DFT results

According to r2SCAN, TbCsS2 [I4/mcm, #140] has a mass density of 4.45 g/cm3.